First-principles data

At the HSE06 at r²SCAN's lattice level, the O(P)–Be(In) center in InP (indium phosphide) (Cs-symmetric defect, net charge +2) shows a bond length Be-O (at the defect, 64-site cell, one k-point) of 1.483 Å.